DFT results

1. ZrPdAg (space group I4mm): HSE average DOS within approximately ±0.2 eV of the Fermi level 0.314 states/eV per atom, average band velocity magnitude at E$_F$ 6.349 10⁵ m/s
2. FePt$_3$ (space group R-3m), in the unit cell of MoPt$_3$: optB88-vdW average DOS within approximately ±0.2 eV of the Fermi level 1.044 states/eV per atom, average band velocity magnitude at E$_F$ 4.181 10⁵ m/s, spin polarization around the Fermi energy -5.33 %, maximum atom-resolved spin moment 2.952 μ_B [observed: unstrained FePt3 (phase not stated): ordered moment 3.3 μB (for Fe)]
3. cubic BaFeO$_3$ (space group Pm-3m): TPSS average DOS within approximately ±0.2 eV of the Fermi level 0.231 states/eV per atom, spin polarization around the Fermi energy -15.58 %, maximum atom-resolved spin moment 2.933 μ_B
4. cobalt carbodiimide (space group P6$_3$/mmc): HSE average DOS within approximately ±0.2 eV of the Fermi level 0.256 states/eV per atom, G$_{VRH}$ 77.80 GPa, E$_{VRH}$ 203.5 GPa, C11 241.7 GPa, C12 80.22 GPa, C13 123.5 GPa
5. CrRh$_6$Sn (space group P4/mmm): HSE average DOS within approximately ±0.2 eV of the Fermi level 0.441 states/eV per atom, spin polarization around the Fermi energy 4.89 %, maximum atom-resolved spin moment 2.878 μ_B
6. Ti5Ge2Si3 (space group P2/m): r²SCAN average DOS within approximately ±0.2 eV of the Fermi level 0.490 states/eV per atom
7. Ag4CuAl5 (space group P4/mmm), on the lattice of Rh4CuAl5: BLYP average DOS within approximately ±0.2 eV of the Fermi level 0.305 states/eV per atom
8. Sc$_4$ZrCd$_5$ (space group P4/mmm): r2SCAN+D3(BJ) average DOS within approximately ±0.2 eV of the Fermi level 0.880 states/eV per atom